DFT results

DFT (r2SCAN) predicts that interstitial O near the interface of amorphous ZrO2 on amorphous Al2O3 (4.9 Å into the amorphous Al2O3 from interface 1, bonded to 2 Al + 1 O at charge +2, bonded to 4 Al at charge -2) (remark: one site in one model; includes a wider rearrangement of the stack; the same calculation in HSE06 missed its lab check) has a trap energy E_T − E_V for the 0/-2 transition, with respect to the a-ZrO2 valence band of 1.18 eV.